We ran vdW-DF3-opt2 on Au2WSe (R-3m) and found that its volume per atom is 20.0 A^3/atom.

When orthorhombic Al<sub>5</sub>As<sub>3</sub>Se<sub>3</sub> (Pmm2, No. 25) is calculated with HSE06, the volume per atom is 24.1 A^3/atom.